Calculated properties

intermetallic SrMg₂Ag (space group #63)
functional: r²SCAN
electrons per atom (filled shells, Ag 4d): 9.9
band centre from the Fermi level (filled shells, Ag 4d): -5.25 eV

AgCoScF6 (space group P-31c)
functional: r2SCAN+U
electrons per atom (filled shells, F 2p): 5.7
band centre from the valence band top (filled shells, F 2p): -4.38 eV

ordered AgGa₀.₅Al₀.₅O₂ (space group #164)
functional: r²SCAN
electrons per atom (filled shells, Al 3p): 0.7
band centre from the valence band top (filled shells, Al 3p): -4.67 eV
electrons per atom (filled shells, O 2p): 5.1
band centre from the valence band top (filled shells, O 2p): -3.65 eV

magnesium vanadium oxide (MgV₄O₈) (space group #5)
functional: r2SCAN+U
electrons per atom (filled shells, V 3d): 3.0
band centre from the valence band top (filled shells, V 3d): -3.29 eV
electrons per atom (filled shells, O 2p): 5.0
band centre from the valence band top (filled shells, O 2p): -4.48 eV

intermetallic Nb₁₂RhAu₃ (space group #47)
functional: r²SCAN
electrons per atom (filled shells, Nb 4d): 4.3
band centre from the Fermi level (filled shells, Nb 4d): -2.11 eV
electrons per atom (filled shells, Rh 4d): 8.1
band centre from the Fermi level (filled shells, Rh 4d): -3.27 eV
electrons per atom (filled shells, Au 5d): 9.4
band centre from the Fermi level (filled shells, Au 5d): -5.75 eV

barium vanadium selenide (BaVSe₃) (space group #11)
functional: r2SCAN+rVV10
electrons per atom (filled shells, Ba 5p): 6.0
band centre from the valence band top (filled shells, Ba 5p): -13.13 eV
electrons per atom (filled shells, V 3d): 3.7
band centre from the valence band top (filled shells, V 3d): -1.98 eV
electrons per atom (filled shells, Se 4p): 4.8
band centre from the valence band top (filled shells, Se 4p): -2.44 eV

potassium calcium molybdenum oxide (K₃Ca₂MoO₆) (space group #12)
functional: r2SCAN+U
electrons per atom (filled shells, K 3p): 5.9
band centre from the valence band top (filled shells, K 3p): -13.98 eV
electrons per atom (filled shells, Mo 4d): 3.5
band centre from the valence band top (filled shells, Mo 4d): -4.52 eV
electrons per atom (filled shells, O 2p): 5.2
band centre from the valence band top (filled shells, O 2p): -3.01 eV

intermetallic Ti₄MnCo₃ (space group #123)
functional: r²SCAN
electrons per atom (filled shells, Ti 3d): 2.9
band centre from the Fermi level (filled shells, Ti 3d): -2.19 eV
electrons per atom (filled shells, Mn 3d): 6.0
band centre from the Fermi level (filled shells, Mn 3d): -1.40 eV
electrons per atom (filled shells, Co 3d): 7.8
band centre from the Fermi level (filled shells, Co 3d): -2.52 eV